PW91 run on Sn2TeS2Se in Cm (remark: doubtful: it includes the strain energy of another functional's geometry) finished: mixing enthalpy with respect to Cm Sn2S3Se and Cm Sn2Te3Se = 22.63 meV/atom